Computed values

| compound | symmetry | system | functional | result |
|---|---|---|---|---|
| Pb3Si | R3m | on the lattice of Sn3Si | PBE | avg. NN distance rNN 2.683 Å; ⟨dNN⟩ (Pb site, 4-fold coordination) 2.804 Å |
| Lu2GaAlO6 | R3 | on the lattice of In2GaAlO6 | PBE | avg. NN distance rNN 1.974 Å; ⟨dNN⟩ (Lu site, 6-fold coordination) 2.251 Å |
| SnPt₂Se₆ | - | 2D form | r2SCAN | avg. NN distance rNN 2.533 Å; distance between the outermost atomic planes 3.014 Å; a 3.751 Å; lattice parameter b 19.39 Å; ⟨dNN⟩ (Se site, 3-fold coordination) 2.578 Å |
| K₃Ca₂SbO₆ | Fddd | -3.6% strain along [010], no Poisson relaxation | PBEsol | avg. NN distance rNN 2.215 Å; d_min(Ca–first shell) 2.298 Å; largest Ca–ligand distance in the first coordination shell 2.440 Å |
| Zr₂TaNb₂N₅ | R3m | under biaxial strain of -2.25% in the (0001) plane, other dimensions fixed | PBEsol | avg. NN distance rNN 2.174 Å; d_min(Nb–first shell) 2.164 Å; largest Nb–ligand distance in the first coordination shell 2.192 Å |
| NiAs-type PtSb | - | under biaxial strain of +2% in the (112̄0) plane, other dimensions fixed | PBE | avg. NN distance rNN 2.830 Å; d_min(Sb–first shell) 2.836 Å; largest Sb–ligand distance in the first coordination shell 2.849 Å |
| Ti₃NbC₄ | P4̄3m | +2% strain along [110], no Poisson relaxation | LDA | avg. NN distance rNN 2.033 Å; d_min(Ti–first shell) 2.032 Å; largest Ti–ligand distance in the first coordination shell 2.040 Å |
| Mo₂Pt₃Pd | Pmm2 | under biaxial strain of +2% in the (001) plane, other dimensions fixed | PBEsol | avg. NN distance rNN 2.720 Å; d_min(Pt–first shell) 2.693 Å; largest Pt–ligand distance in the first coordination shell 2.837 Å |